Computed values

DFT-r2SCAN run on SrCa3O4 (Cmmm) finished: formation enthalpy = -3.1 eV per atom
DFT-r2SCAN run on Ce4N3F (Cmmm) finished: formation enthalpy = -2.0 eV per atom
DFT-HSE06 run on CaY2Te4 (P2/m) finished: formation enthalpy = -1.7 eV per atom
DFT-r2SCAN run on NbPS (Immm) finished: formation enthalpy = -1.0 eV per atom
r2SCAN0 run on CsPrP4O12 (P2_1/c) finished: formation enthalpy = -2.7 eV per atom
r2SCAN+rVV10 run on AgGa2AsSe2 (I-4m2) finished: formation enthalpy = -0.5 eV per atom
rev-vdW-DF2 run on Al2Se5 (C2/m) finished: formation enthalpy = -0.6 eV per atom
DFT-r2SCAN run on AlGe (F-43m) finished: formation enthalpy = 0.3 eV per atom
DFT-r2SCAN run on Co2GeAs (P2_1/c) finished: formation enthalpy = -0.2 eV per atom
DFT-r2SCAN run on NaAgPdSe2 (C2/m) finished: formation enthalpy = -0.6 eV per atom
rev-vdW-DF2 run on PbPt2Te3 (P-3m1) finished: formation enthalpy = -0.4 eV per atom
DFT-r2SCAN run on Tl2TcCl6 (Fm-3m) finished: formation enthalpy = -1.2 eV per atom
DFT-r2SCAN run on Ba3ZnO (Pm-3m) finished: formation enthalpy = -1.1 eV per atom
r2SCAN+rVV10 run on Bi2AsSe (R-3m) finished: formation enthalpy = -0.1 eV per atom
r2SCAN+rVV10 run on La3AgSnSe7 (P6_3) finished: formation enthalpy = -1.6 eV per atom
DFT-r2SCAN run on Zr2Ag (I4/mmm) finished: formation enthalpy = -0.1 eV per atom
DFT-r2SCAN run on Ga2Ge2Se5 (Pna2_1) finished: formation enthalpy = -0.5 eV per atom
r2SCANh run on AgBSe2 (I-42d) finished: formation enthalpy = -0.2 eV per atom
DFT-r2SCAN run on TiTaSi (Fmmm) finished: formation enthalpy = -0.7 eV per atom
DFT-r2SCAN run on Ba4Ta2O9 (P-3c1) finished: formation enthalpy = -3.2 eV per atom
DFT-r2SCAN run on Cu2MgSiSe2S2 (C2) finished: formation enthalpy = -0.7 eV per atom
DFT-r2SCAN run on Ac3S4 (Cmmm) finished: formation enthalpy = -2.3 eV per atom
DFT-r2SCAN run on La(IO3)3 (Cc) finished: formation enthalpy = -1.1 eV per atom; vs observed: La(IO3)3 (phase not stated): formation enthalpy -334 kcal/mol (298 K)
DFT-r2SCAN run on CsTbBeSe3 (Cmcm) finished: formation enthalpy = -1.7 eV per atom